YAl$_{2}$GaN$_{4}$ in Cmmm, no. 65, cell parameters taken from ScAl$_{2}$GaN$_{4}$
functional: GGA-PBEsol
remark: doubtful
hole mass (harmonic mean over directions): 0.575 m_e

NiAg$_{7}$ in I4/mmm, no. 139
functional: HSE
volume: 16.7 Å³/atom

Si$_{2}$CGe in Pmc2$_{1}$, no. 26, -1.5% isotropic strain within the (100) plane
functional: GGA-PBEsol
density of states within about 0.2 eV of the Fermi level: 0.062 states/eV per atom
energy relative to the unstrained cell: 6.255 meV/atom
mean in-plane stress, positive in tension: -4.627 GPa

ScB$_{6}$As$_{7}$ in R3, no. 146
functional: HSE
calculated band gap: 1.76 eV

PtNi$_{3}$Cu$_{2}$ in P$\bar{3}$m1, no. 164
functional: HSE
net magnetic moment: 0.49 μB/atom

CaCoAgSi$_{2}$ in I$\bar{4}$m2, no. 119
functional: r²SCAN
bulk modulus: 97 GPa

PtPd$_{5}$As in P4/mmm, no. 123, +0.75% isotropic strain within the (001) plane
functional: MACE-MPA-0 (machine-learned potential)
energy relative to the unstrained cell: 0.952 meV/atom
mean in-plane stress, positive in tension: 1.254 GPa

CeNI, 2D sheet
functional: HSE
calculated smallest direct gap: 2.380 eV